Simulation summary

Compound & Space group & System & Functional & Remark & dNN(K–Se) at q = +1 [Å] \\
\hline
γ-indium(II) selenide & R3m, #160 & potassium at an interstitial site & DD-RSH-CAM & this charge state isn't settled & 2.94 \\